Task: estimate the r²SCAN+rVV10 result for CsRbGa₂Br₈ [R3̄, rhombohedral].
Answer: principal EFG component V_zz at the Cs site -4.30 ×10²¹ V/m², asymmetry parameter η of the Cs EFG tensor 0.00, magnitude of C_Q(Cs) 0.357 MHz, highest Cs NQR frequency 0.076 MHz, principal EFG component V_zz at the Rb site 0.167 ×10²¹ V/m² and asymmetry parameter η of the Rb EFG tensor 0.00

Q: What does DFT-r2SCAN give for ScRh₂B₂ [I4/mmm, tetragonal]?
A: The principal EFG component V_zz at the Sc site is -4.82 ×10²¹ V/m², the asymmetry parameter η of the Sc EFG tensor is 0.00, the magnitude of C_Q(Sc) is 25.7 MHz, the highest Sc NQR frequency is 5.50 MHz, the principal EFG component V_zz at the Rh site is 9.03 ×10²¹ V/m² and the asymmetry parameter η of the Rh EFG tensor is 0.00.

Task: estimate the DFT-r2SCAN result for Mg₂Cu₃Ga₄ [Fmmm, orthorhombic].
Answer: principal EFG component V_zz at the Mg site -0.39 ×10²¹ V/m², asymmetry parameter η of the Mg EFG tensor 0.45, magnitude of C_Q(Mg) 1.88 MHz, highest Mg NQR frequency 0.543 MHz, principal EFG component V_zz at the Ga site -6.81 ×10²¹ V/m² and asymmetry parameter η of the Ga EFG tensor 0.72

Task: estimate the DFT-r2SCAN result for Y₆CSe₅ [C2/m, monoclinic].
Answer: principal EFG component V_zz at the C site 0.08 ×10²¹ V/m² and asymmetry parameter η of the C EFG tensor 0.30

Q: What does DFT-r2SCAN give for Y₄InGa₁₂ [Im3̄m, cubic]?
A: The principal EFG component V_zz at the Y site is 5.91 ×10²¹ V/m², the asymmetry parameter η of the Y EFG tensor is 0.00 and the principal EFG component V_zz at the In site is 0.00 ×10²¹ V/m².

Task: estimate the DFT-r2SCAN result for TiTaPdPt [P4mm, tetragonal].
Answer: principal EFG component V_zz at the Ti site 1.72 ×10²¹ V/m², asymmetry parameter η of the Ti EFG tensor 0.00, magnitude of C_Q(Ti) 10.3 MHz, highest Ti NQR frequency 2.20 MHz, principal EFG component V_zz at the Ta site 5.25 ×10²¹ V/m² and asymmetry parameter η of the Ta EFG tensor 0.00

Q: What does DFT-r2SCAN give for CaAgSn [P6̄m2, hexagonal]?
A: The principal EFG component V_zz at the Ca site is -0.11 ×10²¹ V/m², the asymmetry parameter η of the Ca EFG tensor is 0.00, the magnitude of C_Q(Ca) is 0.105 MHz, the highest Ca NQR frequency is 0.023 MHz, the principal EFG component V_zz at the Ag site is 17.0 ×10²¹ V/m² and the asymmetry parameter η of the Ag EFG tensor is 0.00.

Task: estimate the DFT-r2SCAN result for La₃BiO₂ [I4/mmm, tetragonal].
Answer: principal EFG component V_zz at the Bi site 22.3 ×10²¹ V/m², asymmetry parameter η of the Bi EFG tensor 0.00, magnitude of C_Q(Bi) 227 MHz, highest Bi NQR frequency 37.8 MHz, principal EFG component V_zz at the O site -1.09 ×10²¹ V/m² and asymmetry parameter η of the O EFG tensor 0.00